compound  space group  system  functional  remark  result
hexagonal La2O3  P-3m1  C on O's site, charge 0, spin 1, on the O site with 6 La at a mean 2.73 Å, about C2h symmetry, nucleus: O with 4 La at 2.34 to 2.44 Å, 5.07 Å from the atom with the most spin, mean of 4 alike  r2SCAN on HSE06 geometries  in a test radical the isotropic part was over 25% off the all-electron value  a_iso(¹⁷O) -2.13 MHz; anisotropic ¹⁷O hyperfine coupling constant b (A∥ = a + 2b) -0.82 MHz
Ru(acac)2(CO)2* → Ru(acac)2(CO)* + CO* on B-modified Ru(0001) (B coverage 23.9 nm⁻²)  -  1.59 nm² cell, acac: acetylacetonate  RPBE//rev-vdW-DF2  the barrier may be too high, as the path starts above the reactants' lowest state; the saddle has no imaginary mode on a rigid slab; the surface itself rearranges; the search may have missed a lower arrangement of the layer  transition-state energy referenced to the vapour-phase reactant 1.26 eV; transition-state destabilization relative to the clean surface, both energies referenced to the gas (positive = less stable) 0.70 eV
amorphous ternary oxide containing indium and zinc in a mole ratio of 1 to 2  -  O atom (of a hydroxyl; neighbours Zn at 2.05 Å (which has 4 O), Zn at 2.23 Å (4 O), In at 2.29 Å (6 O), Zn at 2.44 Å (5 O); H at 0.972 Å; 0.97 Å from the defect) at interstitial H (charge +1; as a hydroxyl; nearest metals Zn at 2.4 Å, Zn at 2.6 Å, Zn at 2.6 Å, In at 2.7 Å and Zn at 2.8 Å)  r2SCAN with a full core hole  such values missed their lab check; a learned potential made the glass  O K-edge NEXAFS onset shift referenced to the same atom without the defect 1.99 eV; O K-edge XANES centroid shift (same atom, with defect minus without) 0.79 eV
wurtzite ZnO  P63mc  Be migration by the vacancy mechanism, path: the lowest for long-range travel, on Zn's site, paired with a vacancy of Zn, charge -2  PBEsol  not checked against measurements  migration barrier 1.67 eV
C-type yttrium sesquioxide  -  vacancy–Hf defect pair (V(O)–Hf(Y)), charge -1, on the Y site with 6 O at 2.25 to 2.33 Å, atom: Y with 5 O at 2.26 to 2.33 Å, 2.3 Å from the defect  r2SCAN ΔSCF  such values missed their lab check, which had only other elements; less sure, as charge may have moved towards the hole  Y 3d core-level shift relative to the same site in the perfect crystal -0.99 eV; Y 3d core-level binding energy shift relative to the average over Y sites in the perfect crystal -0.91 eV; final-state term of the Y 3d CLS (referenced to the equivalent site in the defect-free bulk) -0.86 eV
reaction Ta(cyclo[CCHCHCHCH])(Cp)* → Ta(Cp)* + cyclo[CCHCHCHCH]* on N-terminated ε-TaN(10-11)  -  -  harmonic transition-state theory on rev-vdW-DF2  this method missed its lab check on barriers; a much lower path may exist  log10 kb (s⁻¹ per site, unit coverages) at 300 °C 1.5
β-trisilicon tetranitride  -  Ti–C defect pair (Ti(Si)–C(Si)), charge -1, spin 1/2, about Cs symmetry, nucleus: N with 2 Si at 1.67 to 1.68 Å and 1 Ti at 1.93 Å, 1.93 Å from the atom with the most spin, mean of 2 alike  HSE06  -  smallest-magnitude principal value of the ¹⁴N hyperfine tensor -2.82 MHz; ¹⁴N A-tensor eigenvalue of intermediate magnitude -3.69 MHz; A(¹⁴N) principal value (largest in magnitude) -4.84 MHz; core-polarization correction to the ¹⁴N Fermi-contact hyperfine coupling 0.58 MHz
α-cristobalite SiO2(101) surface with 4.9 single silanol groups per nm²  -  band of the O-H stretch of weakly hydrogen-bonded OH bonded to Si (one mode per cell) at the reacting site before the step O-SiMe3* + MgCp2 → O-Mg(C5H5)* + Si(C5H5)Me3 (earlier: SiMe3(NMe2) binds at O-H and loses NMe2 as HNMe2), 1.6 nm² cell  r2SCAN+rVV10  such values missed their lab check in r2SCAN+rVV10  harmonic vibrational frequency 3760 cm-1; harmonic band position after H → D exchange 2739 cm-1
amorphous ternary oxide containing gallium and zinc in a mole ratio of 2 to 1  -  O atom (bonded to 3 Ga at 1.81 to 1.92 Å), defect-free, quenched sample 8  r2SCAN  such values missed their lab check; a learned potential made the glass  C_Q(¹⁷O) 5.94 MHz; quadrupolar asymmetry parameter ηQ 0.30
titanium monosilicide  Pnma, no. 62  unsupported nanowire of diameter 1.02 nm with its axis along [100], made, 36 atoms per repeat, as Ti18Si18  PBEsol on rescaled r2SCAN geometries  this method missed its lab check on elements' work functions  work function 3.99 eV
short-circuited capacitor of tetragonal P4mm PbTiO3(001) with Ru-terminated RuAl(001) electrodes  -  16 cation planes thick, ending in TiO2 below and PbO above, CsCl-type RuAl strained to fit the film, abrupt single-domain model  RPBE on r2SCAN+rVV10 geometries  not checked against measurements; the electrode is strained by up to 8.0%; carriers spilled into the film in r2SCAN+rVV10, so barriers and fields reflect a pinned band edge, not the interface; such voltages were far off in lab checks, mostly with the wrong sign  built-in bias from the top-minus-bottom electron barrier difference at zero electric displacement 0.16 V
zircon (ZrSiO4)  -  N–N defect pair (N(O)–N(O)), charge -1, spin 1/2, about C1 symmetry, nucleus: Zr with 7 O at 2.13 to 2.30 Å and 1 N at 2.16 Å, 2.16 Å from the atom with the most spin  r2SCAN on HSE06 geometries  this charge is never the stable one; the isotropic part lacks core polarization; in a test radical the isotropic part was over 25% off the all-electron value  axial hyperfine parameter b of ⁹¹Zr (defined by A∥ = a + 2b) -1.04 MHz
amorphous 3:2:1 indium-gallium-zinc oxide  -  O atom (bonded to 1 In, 2 Ga and 1 Zn; 3.14 Å from the defect) at an O vacancy with one H 2.3 Å away (charge -1; as H on metal; the missing O was bonded to 2 In and 2 Ga; the metals nearest to the vacant site are In at 1.8 Å, Ga at 2.2 Å, In at 2.4 Å, Ga at 2.4 Å and In at 2.8 Å)  r2SCAN  not checked against measurements; a learned potential made the glass; metals trap two of the electrons, and in HSE06 such forms are almost never as stable as charge +1; without the cell's charged background, about 0.2 eV higher per unit of positive charge; with the core hole its sign may differ  initial-state O 1s core-level binding energy shift relative to the O average in the defect-free film -0.54 eV; initial-state O 1s core-level binding energy shift relative to the same atom in the defect-free structure 0.06 eV
hydroxylated m-HfO2(-111) with 2.3 terminal and 2.3 bridging OH groups per nm²  -  band of the bend of OH bonded to two Hf (the highest in wavenumber of 4 such; one mode per cell) at the reacting site after the step O-H* + SiH3(NSi2H6) → O-SiH3* + disilazane, 1.3 nm² cell  PBEsol  not checked against measurements; the product may have lower forms  per-cell infrared absorption intensity for light polarized normal to the surface 0.8 km/mol
antipolar Pbca HfO2 with a cation-site La fraction of 6.25% and O-site vacancy fractions of 1.56% compensating plus 1.56% uncompensated  -  stress-free, one quasi-random Hf30La2O62 cell  PBEsol  not checked against measurements  E − E_Pca2_1 -10.7 meV per formula unit
MoO2Br2(ads) → MoOBr2(ads) + O(ads) on Mo(321) at a Br precoverage of 6.3 nm⁻²  -  1.11 nm² cell  r2SCAN+rVV10//rev-vdW-DF2  the same calculation in rev-vdW-DF2 missed its lab check on clean surfaces' barriers; the layer rearranges into a higher form than its reference, and a lower one may exist  reaction barrier measured from the adsorbed reactant 0.58 eV; transition-state energy referenced to the vapour-phase reactant -3.57 eV; transition-state destabilization relative to the clean surface, both energies referenced to the gas (positive = less stable) 3.40 eV
ZB gallium monoarsenide  -  O–Be defect pair (O(As)–Be(Ga)), charge -1, spin 1/2, about Cs symmetry, nucleus: Ga with 4 As at 2.45 to 2.46 Å, 4.05 Å from the atom with the most spin, mean of 2 alike  r2SCAN on HSE06 geometries  this charge is never the stable one; the isotropic part lacks core polarization; in a test radical the isotropic part was over 25% off the all-electron value  A_iso(⁶⁹Ga) 139 MHz; ⁶⁹Ga anisotropic hyperfine parameter b (A∥ = a + 2b) 5.96 MHz
Co diffusion along the Σ13 (431)[-111] symmetric tilt grain boundary in fcc Cu  -  -  RPBE  the same calculation in r2SCAN missed its lab check; may depend on the cell's width  energy barrier for Co interstitial or interstitialcy migration along [-111] 1.25 eV; energy barrier for Co interstitial or interstitialcy migration along [2-57] 1.25 eV
W(110)-(2×1) with 0.5 ML of O in threefold hollow sites  -  F atom (bonded to 3 W of the surface) of reacted MoF6 (split into F5Mo (on O and W) and F (on W)), coverage 0.88 per nm²  RPBE ΔSCF on r2SCAN+rVV10 geometries  not checked against measurements; other products may be lower  BE(F 1s) + Φ(adsorbate-free surface) − BE(F 1s, F bonded to Mo in MoF6 gas) -3.29 eV
solid Ti(C12H21Si)2(NH2) (C12H21Si has SMILES Cc1c(C)c([Si](C)(C)C)[c-](C)c1C)  -  molecular crystal, space group P-1, 2 formula units per primitive cell  r2SCAN+rVV10//rev-vdW-DF2  the same calculation in rev-vdW-DF2 missed its lab check on differences between like compounds  electronic sublimation energy (no vibrational corrections) 157.7 kJ/mol; enthalpy of sublimation at 298 K, estimated as the static sublimation energy minus 2RT 152.7 kJ/mol
amorphous ternary oxide containing indium and zinc in a mole ratio of 5 to 1  -  O atom (bonded to 3 In; to 4 In without the defect; 2.07 Å from the defect) at interstitial H (charge -1; as a hydroxyl; nearest metals In at 2.5 Å, In at 2.5 Å, In at 2.6 Å, In at 2.9 Å and In at 2.9 Å)  r2SCAN  not checked against measurements; a learned potential made the glass; the structure isn't a minimum in HSE06; it may ionize in a larger cell; metals trap two of the electrons, and in HSE06 such forms are almost never as stable as charge +1; includes a lasting rearrangement of the glass; without the cell's charged background, about 0.2 eV higher per unit of positive charge; with the core hole its sign may differ  initial-state O 1s core-level binding energy shift relative to the O average in the defect-free film -0.08 eV; initial-state O 1s core-level binding energy shift relative to the same atom in the defect-free structure -0.21 eV
Al substituting for Hf near the a-HfO2/a-InGaZn4O7 interface  -  1.0 Å into the amorphous HfO2 from interface 1, at a site bonded to 5 O  HSE06  one site in one model  integrated spin density in charge state -1 0.00 μ_B; shortest bond distance from the Al atom, to a neighbouring O, charge state -1 1.769 Å; q_IAO(Al), charge state -1 1.16 e
titanium trialuminide  I4/mmm, no. 139  He bound to the Al vacancy, the lowest of the inequivalent Al sites, He next to 4 Ti and 8 Al, including the vacancy's formation, He taken from He gas, removed Al referred to the pure element  PBEsol on rescaled r2SCAN geometries  not checked against measurements  dissolution energy neglecting zero-point vibrations 3.39 eV; E_sol incl. r2SCAN ZPE 3.45 eV
β-Ga2O3:As (C2/m) with [As] = 1.6×10²¹ cm⁻³ (4.17% of the Ga sites)  -  periodic array of neutral dopants, site beside 6 O, at the undoped r2SCAN lattice, site symmetry m, no spin-orbit coupling  TASK on r2SCAN geometries  not checked against measurements; another form is close in energy, and other methods may prefer it  calculated mean energy of the As s level in the gap above the valence band edge 1.95 eV; calculated As-s impurity band bottom relative to EV 1.79 eV; calculated upper edge of the As s impurity band in the gap, above the VBM 2.04 eV; occupation of the in-gap As s state 100 %; As share of the in-gap As s level 29 %
Si2N2O  Cmc21  Al on Si's site next to Al on Si's site, charge +1, spin 3/2, about C1 symmetry  HSE06  -  sum of Al atomic spin populations 0.00 electrons; sum of N atomic spin populations 2.80 electrons; sum of O atomic spin populations 0.21 electrons; sum of Si atomic spin populations -0.01 electrons
amorphous In-Ga-Zn oxide (In:Ga:Zn = 2:2:1)  -  O atom (neighbours Ga at 1.83 Å (which has 4 O), Zn at 1.92 Å (4 O), In at 2.07 Å (5 O)), defect-free, quenched sample 7, 1 eV broadening, energy scale calibrated to ZnO's measured peak  r2SCAN with half a core hole  such values missed their lab check; a learned potential made the glass  O K-edge XANES onset energy at σ = 0.25 Mb 531.94 eV; centre of gravity of the oxygen K-edge X-ray absorption spectrum over 528–548 eV 538.97 eV; energy position of peak 1 of 2 in the O K-edge X-ray absorption near-edge structure 537.9 eV; absorption peak position E_peak at the O K edge (peak 2 of 2) 542.3 eV
reaction Co(tmeda)Cl2* → Co(tmeda)Cl* + Cl* on Si-terminated CoSi2(111) precovered with 8.1 Cl per nm²  -  1.49 nm² cell, tmeda: tetramethylethylenediamine  rev-vdW-DF2  this method missed its lab check on clean surfaces' barriers; the barrier may be far too high, as the path may not begin at the reactant's lowest pose; the surface itself rearranges; the clean surface was searched harder than the layer; only an estimate, as no saddle converged; it binds differently on the clean surface  transition-state destabilization relative to the clean surface, both energies referenced to the gas (positive = less stable) 3.23 eV
amorphous In-Ga-Zn oxide (In:Ga:Zn = 1:4:1)  -  Ga atom (bonded to 4 O at 1.82 to 1.88 Å) (the 2nd highest in coupling of 3 such), defect-free, quenched sample 4  HSE06 on r2SCAN geometries  such values missed their lab check; a learned potential made the glass  C_Q (e²qQ/h) of ⁷¹Ga 16.9 MHz
amorphous In-Zn oxide (In:Zn = 1:5)  -  O atom (bonded to 2 In and 1 Zn; to 2 In and 2 Zn without the defect; 2.76 Å from the defect) at an O vacancy holding one H (charge -1; as H on metal; the missing O was bonded to 2 In and 1 Zn; nearest metals In at 1.7 Å, Zn at 1.8 Å, In at 2.6 Å, Zn at 2.8 Å and In at 3.0 Å)  r2SCAN  not checked against measurements; a learned potential made the glass; it may ionize in a larger cell; metals trap two of the electrons, and in HSE06 such forms are almost never as stable as charge +1; without the cell's charged background, about 0.2 eV higher per unit of positive charge; with the core hole its sign may differ  initial-state O 1s core-level binding energy shift relative to the O average in the defect-free film -0.33 eV; initial-state O 1s core-level binding energy shift relative to the same atom in the defect-free structure 0.23 eV
Be-substituted polar orthorhombic HfO2 with Be on 3.12% of cation sites and 1.56% of the O sites vacant to compensate it  -  (001) film at +2% biaxial strain, one quasi-random Hf31BeO63 cell, uniform polarization reversal through the tetragonal structure  LDA  not checked against measurements; the tetragonal structure is no minimum here, so the path may pass by others  end-point energy difference of the switching path (final minus initial) at fixed dopant arrangement 2.6 meV per formula unit; switched charge density along c divided by two (Ps) 46.9 μC/cm²
amorphous ternary oxide containing indium and gallium in a mole ratio of 2 to 1  -  O atom (neighbours Ga at 1.91 Å (which has 4 O), In at 2.12 Å (5 O), In at 2.21 Å (5 O), In at 2.31 Å (6 O); 2.32 Å from the defect) at an O vacancy (charge 0; the missing O was bonded to 4 In; nearest metals In at 1.7 Å, In at 1.9 Å, In at 2.3 Å, In at 2.4 Å and Ga at 3.5 Å)  r2SCAN with a full core hole  such values missed their lab check; a learned potential made the glass; it may ionize in a larger cell  O K-edge NEXAFS onset shift referenced to the same atom without the defect -0.81 eV; O K-edge XANES centroid shift (same atom, with defect minus without) -0.17 eV
reaction of the HF2⁻ anion with Sn(OH)2F–OSn(OH)3 (model compound for SnO2) that cleaves the Sn–O linkage in water  -  3 further explicit waters, etchant at 1 mol/L, a path on which the metal first binds the new group  LC-ωPBE-D3(BJ)/SMD//B3LYP-D4  this method missed its lab check; the metal has fewer neighbors than in many solids, so may react far more easily than its film; the metal may hold too few waters; ωB97M-V's barriers on metals are below measured ones; forms with a further bridge, which can be much lower, were left out  effective activation Gibbs energy at 25 °C (maximum rise above the lowest preceding minimum, reactants included) 86.2 kJ/mol; log10 of the per-bond transition state theory rate in s⁻¹ at 25 °C in 1 M etchant -2.3